| Formula | Space group | Case | Theory | Remark | Total magnetic moment per cell [μ_B] | Maximum site-projected spin moment [μ_B] |
|---|---|---|---|---|---|---|
| CoAl2TeO8 | Cmmm | neutral point defect Co_{Al}, supercell size: 24 atoms | r²SCAN+rVV10 | - | 2 | 0.652 |
| Ga2Al4AsSb5 | C2 | neutral Sb-on-Al antisite (next to 4 Sb), 36-atom cell | PBEsol | doubtful | 0.253 | 0.026 |
| Ga3Al2PAs4 | P1 | neutral As vacancy (site 1 of 4), 30-atom cell | LDA | doubtful | 0.136 | 0.036 |
| lithium peroxide | C2/m | point defect Mg_{Li}, x_Mg = 12.5% | PBEsol | - | 1 | 0.426 |